Simulation summary

| Crystal | Symmetry | Functional | Long-wavelength refractive index (mean over directions) |
|---|---|---|---|
| ZrMoWO8 | Cm | PBEsol | 2.022 |